DFT results

When a neutral Si-on-Co antisite (12-fold site) in ZrCo₆Si₄ [P-6m2] (33-atom cell) is calculated with DFT (r2SCAN), the mean density of states in a window of roughly ±0.4 eV centred on EF is 0.573 states/eV per atom.

We ran hybrid DFT (HSE06) on a (10-10) film of Hf2Si (about 12 Å thick, with Ti for the outermost Hf) (remark: doubtful) and found that its work function is 3.81 eV.

When a neutral missing Se atom (site 3 of 3) in MoWSSe₃ [P-6m2] (36-atom cell) is calculated with HSE12, the theoretical largest energy gap near the Fermi level is 0.923 eV and the theoretical gap between the highest occupied and lowest unoccupied levels is 0.923 eV.

We ran DFT (PBEsol) on RaLi₂GeTe₂Se₂ [Fmm2] and found that its orientationally averaged effective hole mass (harmonic average) is 0.664 m_e and its enthalpy of mixing ΔH_mix from the I-42m end members Li₂RaGeSe₄ and Li₂RaGeTe₄ is 11.54 meV per atom.

When a (10-10) film of Rb₂O (about 14 Å thick, with Cs for the outermost Rb) is calculated with DFT-LDA, the theoretical minimum direct band gap is 0.234 eV.

We ran hybrid DFT (HSE06) on a neutral missing Pd atom (site 2 of 3) in Al₃InPd₄La₂ [C222] (30-atom cell) and found that its mean density of states in a window of roughly ±0.4 eV centred on EF is 0.496 states/eV per atom.

When a neutral missing Zr atom (5-fold site) in Pd₄Zr₂HfAs₄ [P1] (33-atom cell, from the pure elements) is calculated with optB88-vdW (remark: doubtful: it includes the strain energy of another functional's geometry), the energy of formation is 3.06 eV.

We ran DFT (PBEsol) on the (11-20) surface plane of Ni₂Co₃Fe₂ [R3m] (4.9 Å film) and found that its net spin moment is 1.73 Bohr magnetons per atom.

When Sc₅S₂ [C2/c] is calculated with DFT (PBEsol), the lowest zone-centre optic mode frequency (negative when imaginary) is 85.38 cm^-1.

We ran DFT (r2SCAN) on AlAgSiTe₄ [I-4] and found that its C33 is 48.44 GPa, its C44 is 26.05 GPa, its isotropic Poisson ratio (VRH) is 0.257, its longitudinal wave velocity of the polycrystalline aggregate is 3.306 km/s, its transverse elastic wave velocity in the polycrystal is 1.890 km/s and its θD from elastic constants is 198.8 K.

We ran DFT (r2SCAN) on O substituting for B in orthorhombic RuB₂ (1 in 16) and found that its a-axis lattice constant is 2.861 Å, its cell parameter along the b axis is 4.718 Å, its c is 4.080 Å, its average of the 3 shortest interatomic distances from the doping site is 1.654 Å and its relative change in volume per atom is 2.186 %.

When AsP3 [P-1] is calculated with r2SCAN+D3(BJ), the density is 3.400 g/cm3, the average nearest-neighbor distance is 2.244 Å, the a-axis lattice constant is 5.628 Å, the cell parameter along the b axis is 5.638 Å, the c is 5.640 Å and the mean P–neighbor distance (3 nearest neighbors) is 2.264 Å.